{"formula": "K2BaO2", "sg": "P-3m1", "xc": "r2SCAN0", "band gap by r2SCAN0 [eV]": 4.69}